Calculated properties

We ran PBEsol on CaAg2Si2 [I4/mmm] and found that its electronic DOS in a window of about ±0.4 eV centered on the Fermi energy is 0.291 states/eV per atom.
We ran r²SCAN on Pd3 Rh1 Te6 [R3, #146] (remark: doubtful: it relaxed to a cell whose proportions differ from the given one's by over 8%) and found that its electronic DOS in a window of about ±0.4 eV centered on the Fermi energy is 0.541 states/eV per atom.